Simulation summary

Compound, Space group, Case, Functional, Surface energy per unit area [J/m²]
Au7Tl2, R-3m, (01-18) surface, DFT-r2SCAN, 0.62
Co2Fe(102) surface, "P4/mmm, tetragonal", -, DFT-r2SCAN, 2.72
Sn3Ti2O10(100) surface, "P21, monoclinic", -, DFT-r2SCAN, 1.22
NiThGe3(11-2) surface, "P2/m, monoclinic", non-spin-polarized, DFT-r2SCAN, 0.95
PdNbTi2(331) surface, "Fm-3m, cubic", -, DFT-r2SCAN, 2.19
MoSi2-type Ti2Zn, I4/mmm, (103) surface, DFT-r2SCAN, 2.03
In2NbTi3C2(10-10) surface, "P3m1, trigonal", -, DFT-r2SCAN, 1.90
BeAg2SiTe4(102) surface, "I-4, tetragonal", -, DFT-r2SCAN, 0.37
BaN2 (barium diazenide), "C2/c, monoclinic", (110) slab, DFT-r2SCAN, 0.63
MnFeCo2, P4/mmm, (112) surface, DFT-r2SCAN, 2.72
ZnTcHf2(110) surface, "Fm-3m, cubic", -, DFT-r2SCAN, 2.04
V4Mn3NaO12(321) surface, "Im-3, cubic", -, DFT-r2SCAN, 1.19
Pt2NiTa(001) surface, "I4/mmm, tetragonal", non-spin-polarized, DFT-r2SCAN, 2.60
Ti2Ge(332) surface, "I4/mcm, tetragonal", -, DFT-r2SCAN, 2.08
beta-AuTi3(100) surface, -, -, DFT-r2SCAN, 2.12
AlCo6Mn5(010) surface, "Cmmm, orthorhombic", -, DFT-r2SCAN, 2.36
C20H4B2F10(11-2) surface, "P-1, triclinic", -, r²SCAN+rVV10, 0.12
TlY2LiO(101) surface, "P4/mmm, tetragonal", -, DFT-r2SCAN, 1.26
Al8NiHf2(100) surface, "P4/mmm, tetragonal", non-spin-polarized, DFT-r2SCAN, 1.57
Ca3Si4, P63/m, (21-30) surface, DFT-r2SCAN, 1.02
BeMgTe2(103) surface, "I-42d, tetragonal", -, r²SCAN+rVV10, 0.61
monoclinic YLiO2(110) surface, -, -, DFT-r2SCAN, 0.97
GaNiLa2(10-2) surface, "P21/m, monoclinic", non-spin-polarized, r²SCAN+rVV10, 1.08
Co21Ge2B6(100) surface, "Fm-3m, cubic", -, DFT-r2SCAN, 2.30